Calculated properties

Formula; Space group; Method; Remark; Formation energy from the elements [eV/atom]
ZrMoHfTaC2N2; No. 12; optPBE-vdW; doubtful: it includes the strain energy of another functional's geometry; -1.04